First-principles data

Compound	Symmetry	Case	Theory	Remark	Result	expt.
Co$_{2}$Ge$_{2}$Ni	P4/mbm	at the lattice parameters of PdCo$_{2}$Ge$_{2}$	r²SCAN	-	average nearest-neighbor distance 2.418 Å; ⟨d$_{NN}$⟩ (Ni site, 14-fold coordination) 2.820 Å	-
Al$_{2}$NiPt	Pm$\bar{3}$m	-	EAM (force field)	-	highest phonon frequency at q = 0 for the cell used in the calculation 321.7 cm-1; total energy with respect to the Fm$\bar{3}$m-ordered phase -4.132 meV/atom	-
Co$_{4}$CrGa$_{3}$	P4/mmm	-	LDA (VWN)	-	net spin moment 0.41 μB/atom	CoCr0.25Ga0.75 (alloy): saturation moment per atom = 0.35 μB (0 K, quenched, bulk magnetic measurements)
B$_{4}$Cr$_{2}$GaV	Pmmm	-	GGA-PBEsol	-	DOS within ~0.2 eV of E$_{F}$ 0.472 states/eV per atom; arithmetic mean of the Voigt and Reuss shear moduli 156.8 GPa; Hill-averaged Young's modulus 391.4 GPa; isotropic Poisson ratio (VRH) 0.248; polycrystalline longitudinal elastic wave velocity v$_{l}$ 8.542 km s⁻¹; transverse elastic wave velocity in the polycrystal 4.942 km s⁻¹	-
BaO$_{12}$S$_{4}$Sc$_{2}$	P$\bar{1}$	at the lattice parameters of BaSc$_{2}$Se$_{4}$O$_{12}$	mBEEF	-	conduction-band effective mass 1.73 mₑ	-
Mo$_{6}$Ni$_{2}$Pt	P$\bar{3}$m1	-	PET-OMat-S (machine-learned potential)	-	formation enthalpy 0.19 eV/atom	-
C$_{2}$Hf$_{3}$ScSe$_{2}$	P3m1	at the lattice parameters of ScHf$_{3}$C$_{2}$S$_{2}$	WC	-	DOS within ~0.2 eV of E$_{F}$ 0.305 states/eV per atom	-
NiPdPt$_{2}$Se$_{8}$	P$\bar{1}$	-	rVV10	-	volume per atom 20.9 Å3/atom	-
Co$_{4}$Ga$_{2}$MgV	P4/mmm	-	MACE-MPA-0 (machine-learned potential)	-	volume per atom 12.2 Å3/atom	-
Si$_{2}$WZr$_{2}$	P4/mbm	+2.4% isotropic strain within the (001) plane	r²SCAN	-	a 6.858 Å; c-axis lattice parameter 3.718 Å; theoretical density 8.023 g/cc; average nearest-neighbor distance 2.597 Å; shortest center-to-vertex distance in the Si coordination polyhedron 2.468 Å; first-shell Si bond distance (max.) 2.802 Å	-
GeO$_{8}$Pb$_{5}$	P$\bar{1}$	-2% isotropic strain within the (001) plane	rev-vdW-DF2	-	volume per atom 16.1 Å3/atom	-
CoNiMn2	P-6m2	-	LDA	-	DOS within ~0.2 eV of E$_{F}$ 1.437 states/eV per atom	-
FeGaMnW	P4$_{2}$22	pressure: 10 GPa	r²SCAN	-	a 5.783 Å; c-axis lattice parameter 5.770 Å; theoretical density 12.54 g/cc; average nearest-neighbor distance 2.492 Å; shortest center-to-vertex distance in the Mn coordination polyhedron 2.481 Å; first-shell Mn bond distance (max.) 2.524 Å	-
NaLi2AcP2	P-3m1	-	PET-OMat-S (machine-learned potential)	-	compression modulus 48 GPa	-
Bi$_{2}$Li$_{2}$Th	P$\bar{3}$m1	pressure: 3 GPa	HSE	-	calculated minimum vertical band gap 1.184 eV; hole effective mass (harmonic mean over directions) 0.216 mₑ	-
NbO	P4/nmm	-	r²SCAN	-	DOS within ~0.2 eV of E$_{F}$ 0.706 states/eV per atom; ⟨v$_{F}$⟩ 3.362 10⁵ m/s	-
Br$_{3}$CoK	P6$_{3}$/mmc	spin-unpolarized	r²SCAN	-	volume per atom 26.5 Å3/atom	-
La$_{4}$Se$_{3}$Si$_{3}$Y$_{2}$	C2/m	-	r2SCAN+SOC	-	volume per atom 28.3 Å3/atom	-
Br$_{3}$IMgRb$_{2}$	Immm	-	GGA-PBEsol	-	formation enthalpy -1.68 eV/atom	-
Na2InGaTe4	Amm2	-	r²SCAN	-	conduction-band effective mass 0.17 mₑ	-
C$_{2}$H$_{12}$B$_{2}$N$_{2}$	P2$_{1}$/c	-	HSE	-	calculated minimum vertical band gap 7.763 eV; hole effective mass (harmonic mean over directions) 1.916 mₑ	-
Cs$_{3}$F$_{6}$Sc	Fm$\bar{3}$m	-	DD-PBE0	-	absorption edge at α = 10 μm⁻¹ 11.85 eV; optical reflectivity at a wavelength of 589 nm 3.029 %; refractive index n (λ = 589 nm) 1.421; optical extinction coefficient at a wavelength of 589 nm 0.000; refractive index n (λ = 193 nm) 1.476; optical extinction coefficient at a wavelength of 193 nm 0.000	-
Pb$_{4}$Pd$_{3}$	R$\bar{3}$m	-	vdW-DF2	-	volume per atom 27.5 Å3/atom	-
Co$_{3}$Ni$_{2}$Si$_{5}$	P4/mmm	-	PET-OMat-S (machine-learned potential)	-	compression modulus 192 GPa	-
CdHgSe$_{2}$	P4/mmm	at the lattice parameters of CdHgS$_{2}$	MN12-L	-	DOS within ~0.2 eV of E$_{F}$ 0.266 states/eV per atom; ⟨v$_{F}$⟩ 6.804 10⁵ m/s	-
AlHfNi	P$\bar{6}$2m	under uniaxial strain of -3.6% in the [1$\bar{1}$00] direction	WC	-	DOS within ~0.2 eV of E$_{F}$ 0.524 states/eV per atom	-
Cs2PbTe2	Ibam	-	HSE	-	calculated minimum vertical band gap 2.111 eV	-
CdSnTe$_{2}$	P4/mmm	-	GAM	-	compression modulus 31 GPa	-
Mo$_{2}$N$_{4}$VZr	P2/m	P2/m chemical order, 44% hetero-pairs	r²SCAN	-	volume per atom 10.2 Å3/atom	-
CaO$_{4}$Ru	I4$_{1}$/a	-	GGA-PBEsol	not the ground state	volume per atom 12.7 Å3/atom	-
Mg$_{2}$MnS$_{6}$Y$_{2}$	C2/m	-	MACE-MPA-0 (machine-learned potential)	-	formation enthalpy -1.54 eV/atom	-
LaMn$_{2}$NSi$_{2}$	Cmmm	under uniaxial strain of -1% in the [100] direction	TM	-	DOS within ~0.4 eV of E$_{F}$ 0.588 states/eV per atom; highest spin magnetic moment among all atomic sites 2.114 Bohr magnetons	-